Computed values

Crystal & Symmetry & Theory & Result \\
\hline
ordered GeTe$_{0.5}$Se$_{0.5}$ & Pm, monoclinic & r2SCAN+rVV10 & daylight transmittance at a film thickness of 10 nm 11 %; localised surface plasmon Q factor (−ε$_{1}$/ε$_{2}$) for 633 nm light 0.00; reflectance R at λ = 633 nm 63 %; difference in reflectivity between polarization directions at a wavelength of 633 nm 6 points; avg. imaginary dielectric constant from band-to-band transitions (800–2500 nm) 20.3; average 700–1350 nm optical absorption per particle volume for a small spherical nanoparticle in water 1.7 μm² per μm³ \\
TiCrC$_{2}$ & P6$_{3}$/mmc, hexagonal & r²SCAN & daylight transmittance at a film thickness of 10 nm 20 %; localised surface plasmon Q factor (−ε$_{1}$/ε$_{2}$) for 633 nm light 0.00; reflectance R at λ = 633 nm 59 %; difference in reflectivity between polarization directions at a wavelength of 633 nm 6 points \\